Computed values

r2SCAN+D4 predicts that monoclinic C4H2O2SCl2 [C2/c] has a calculated band gap of 2.41 eV.
HSE06 hybrid DFT gives tetragonal Cs2 F5 Pd1 [P4/mmm] a calculated band gap of 3.01 eV.
HSE06 hybrid DFT gives rhombohedral F6 Mn1 Pt1 [R-3] a calculated band gap of 3.78 eV.
r2SCAN+U predicts that tetragonal Mo2 O6 W1 [P4_2nm] has a calculated band gap of 0.00 eV.
DFT (PBE) predicts that cubic Ag2 Al1 Li1 [Fm-3m] has a calculated band gap of 0.00 eV.
HSE06 hybrid DFT predicts that orthorhombic Mg1 N1 Na1 [Pbcm] has a calculated band gap of 1.67 eV.
DD-r2SCANH gives tetragonal Ca1 F4 Mg1 [I4_1/a] a calculated band gap of 13.06 eV.
HSE06 hybrid DFT gives hexagonal Ir2 K3 O9 Y1 [P6_3/mmc] a calculated band gap of 2.03 eV.